compound	symmetry	system	theory	result
Nb5Mo	Cmmm, #65	-	SG4	density of states N(E) averaged over approximately EF ± 0.2 eV 1.176 states/eV per atom
Cu3NiTe4	P-43m	I substituting for Te, 1 in 16	GGA-PBEsol	density of states N(E) averaged over approximately EF ± 0.4 eV 0.698 states/eV per atom